Formula	Space group	System	Method	Isotropic surface stress f (tensile positive) [N/m]
LaSeF(101̄0) surface	#194	terminated by F (out of LaF) over La (out of LaF) and 2 Se	r2SCAN	2.2
Ba₆ZrO₈(111) surface	#225	terminated by half a layer of Ba over O	r2SCAN	0.2
HoCoGe₂(001) surface	#63	terminated by HoCoGe₂ over HoCoGe₂	r2SCAN	2.4
Y4Si3	I-43d	(100) surface, ending in half a plane of Si over 2 Y	r2SCAN	0.5